DFT results

We ran DFT (r2SCAN) on CaCdSn (P-62m) and found that its bandwidth of hyperbolic dispersion is 0.00 eV, its chroma in the L*a*b* color space is 3, its CIELAB lightness is 82, its CIELAB a* is 1, its CIELAB b* is 3 and its integrated solar absorptance A_sol of an optically flat surface is 43 %. When Al4ScV2 (I4/mmm) is calculated with DFT (r2SCAN), the bandwidth of hyperbolic dispersion is 0.00 eV, the chroma in the L*a*b* color space is 8, the CIELAB lightness is 79, the CIELAB a* is -5, the CIELAB b* is 6 and the minimum plasma frequency over polarization directions is 1.86 eV. When CoPbSi (F-43m) is calculated with DFT (r2SCAN), the bandwidth of hyperbolic dispersion is 0.00 eV, the chroma in the L*a*b* color space is 12, the CIELAB lightness is 80, the CIELAB a* is 2, the CIELAB b* is 12 and the minimum plasma frequency over polarization directions is 5.27 eV. We ran DFT (r2SCAN) on Fe7Ni (Im-3m) and found that its bandwidth of hyperbolic dispersion is 0.00 eV, its chroma in the L*a*b* color space is 4, its CIELAB lightness is 79, its CIELAB a* is 0.00, its CIELAB b* is 4 and its minimum plasma frequency over polarization directions is 5.89 eV. When LiNb10O18 (P2_1/c) is calculated with DFT (r2SCAN), the bandwidth of hyperbolic dispersion is 0.00 eV, the chroma in the L*a*b* color space is 10, the CIELAB lightness is 62, the CIELAB a* is -3, the CIELAB b* is 9 and the minimum plasma frequency over polarization directions is 0.81 eV. When Ti3Pt (Pm-3n) is calculated with DFT (r2SCAN), the bandwidth of hyperbolic dispersion is 0.00 eV, the chroma in the L*a*b* color space is 12, the CIELAB lightness is 83, the CIELAB a* is -2, the CIELAB b* is 11 and the minimum plasma frequency over polarization directions is 3.08 eV. When YCoSn (Pnma) is calculated with DFT (r2SCAN), the bandwidth of hyperbolic dispersion is 0.00 eV, the chroma in the L*a*b* color space is 0.0, the CIELAB lightness is 71.7, the CIELAB a* is 0.00, the CIELAB b* is 0.0 and the minimum plasma frequency over polarization directions is 1.48 eV. When Lu6Zn23 (Fm-3m) is calculated with DFT (r2SCAN), the bandwidth of hyperbolic dispersion is 0.00 eV, the chroma in the L*a*b* color space is 2, the CIELAB lightness is 82.5, the CIELAB a* is -1, the CIELAB b* is 1 and the minimum plasma frequency over polarization directions is 3.40 eV. We ran DFT (r2SCAN) on C15 HfMo2 and found that its bandwidth of hyperbolic dispersion is 0.00 eV, its chroma in the L*a*b* color space is 2, its CIELAB lightness is 84.4, its CIELAB a* is -2, its CIELAB b* is 1 and its minimum plasma frequency over polarization directions is 5.13 eV. When PtScSn (P-62c) is calculated with DFT (r2SCAN), the bandwidth of hyperbolic dispersion is 0.00 eV, the chroma in the L*a*b* color space is 1, the CIELAB lightness is 77, the CIELAB a* is -1, the CIELAB b* is 0.0 and the minimum plasma frequency over polarization directions is 1.33 eV. When Ge3Sc5 (P6_3/mcm) is calculated with DFT (r2SCAN), the bandwidth of hyperbolic dispersion is 0.00 eV, the chroma in the L*a*b* color space is 4, the CIELAB lightness is 76, the CIELAB a* is -1, the CIELAB b* is 4 and the minimum plasma frequency over polarization directions is 1.72 eV. We ran DFT (r2SCAN) on Ge2Os2Th (I4/mmm) and found that its bandwidth of hyperbolic dispersion is 0.00 eV, its chroma in the L*a*b* color space is 4, its CIELAB lightness is 70, its CIELAB a* is -2, its CIELAB b* is -4 and its minimum plasma frequency over polarization directions is 3.31 eV.